- CaMg5AlIn [C2/c]: rMS-RPBEl formation energy per atom -0.11 eV atom⁻¹
- Rb3Na6SbAs2O12 [I222]: MACE-MPA-0 (machine-learned potential) formation energy per atom -1.80 eV atom⁻¹